Calculated properties

Q: What does one-shot HSE06 on r2SCAN+rVV10 orbitals and geometries give for a slab model of the orthorhombic Pca21 HfO₂ (011) surface (free-standing, 8 cation layers) (bare slab, polar direction along c) (remark: not checked against measurements)?
A: The energy of the crystal that it was cut from relative to the bulk monoclinic (P21/c) phase is 71.9 meV per cation.

Q: What does rev-vdW-DF2 give for a single Cr adatom on monolayer 1T-SnS2 (remark: the same calculation in r2SCAN+rVV10 missed its lab check on metal adatoms; a closer site of lower spin may have been missed; the program warned about an electronic state)?
A: The adsorption energy from the free atom (negative if bound) is -3.647 eV.

Q: What does PBEsol (partly with r2SCAN force constants) + T-matrix and Boltzmann transport give for interstitial Fe in beta-Ga2O3 (C2/m) (charge +3, 5 unpaired electrons, no free-carrier scattering, 1e20 defects/cm³) (remark: the same calculation in r2SCAN missed its lab check on dopants that give free carriers; the defect's scattering is probably a little low; leaves out scattering by the defect's spin or reorientation; the longest shear waves are probably too slow; rough, as a distortion around the defect is nearly unstable)?
A: The mean phonon-defect scattering rate from the force-constant change alone (1 THz) is 3.0 ns⁻¹.

Task: estimate the DFT (PBEsol) result for the band of the C-H stretch of CH bonded to two C and Ru (5 modes per cell) at the reacting site before the step O-Ru(C5H5)* + H2O → O-Ru(OH)* + CpH (earlier: RuCp2 binds at O-H and loses Cp as CpH) on α-cristobalite SiO2(101) with 4.9 single silanols per nm² (1.6 nm² cell).
Answer: mean length of the stretching bonds 1.092 Å

Task: estimate the rev-vdW-DF2 result for the band of the antisymmetric C-H stretch of CH3 bonded to N (mixed with the antisymmetric C-H stretch of CH3 bonded to C; the higher in wavenumber of 2 such; 2 modes per cell) at the reacting site after the step Si-H* + Mo(NtBu)2(NMe2)2 → Si-Mo(NtBu)2(NMe2)* + HNMe2 on H-terminated Si(100)-(2×1) (one H per dimer atom) (slab model with a cell area of 1.2 nm²) (remark: the product may have lower forms).
Answer: harmonic wavenumber (intensity-weighted mean) 3027 cm-1

Task: estimate the HISS result for the vacancy–nitrogen complex (Vac_In–N_O) in bixbyite indium oxide (Ia3̄) (In site type: 6 × O at mean 2.19 Å, spin polarization 1 μB at q = +3 and 0 μB at q = +2) (remark: it has rearranged away from the named sites; one charge is never the lowest (negative U); the same atoms are lower as another defect; such values missed their lab check).
Answer: relaxation energy (charge +3, from the geometry of charge +2) 1.18 eV, Huang Rhys factor (charge +3, from the geometry of charge +2) 37, effective phonon energy (charge +3, along the +3/+2 configuration coordinate) 28 meV, relaxation energy (charge +2, from the geometry of charge +3) 1.25 eV, Huang Rhys factor (charge +2, from the geometry of charge +3) 36 and effective phonon energy (charge +2, along the +3/+2 configuration coordinate) 31 meV

Q: What does RPBE//r2SCAN+rVV10 give for the reaction O-H* + TiCl4 → O-TiCl3* + HCl (first ligand exchange) on hydroxylated alpha-Al₂O₃ (0001) surface with 15.3 bridging OH groups per square nanometre (1.37 nm² simulation cell) (remark: r2SCAN+rVV10 missed its lab check on barriers; the path ends above the lowest product, and the step's own rise may be far lower)?
A: The overall barrier (largest rise from any state to a later one, desorption included) is 0.59 eV.

Task: estimate the LAK ΔSCF on r2SCAN geometries result for an O atom (bonded to 3 Hf at 1.99 to 2.31 Å; 2.7 Å from the defect's centre; 4.0 Å into the amorphous HfO2 from the electrode's outer plane) at interstitial O (1.9 Å into the amorphous HfO2 from the electrode's outer plane) in a stack of metal-insulator-metal stack (amorphous HfO₂, TiN(001) electrodes) (remark: atoms' shifts narrowly missed their lab check; one small model of the interface; the stack has a lower, rebuilt form; includes a wider rearrangement of the stack; atoms move off their sites).
Answer: core-level O 1s binding-energy shift (relative to the same atom without the defect) -0.32 eV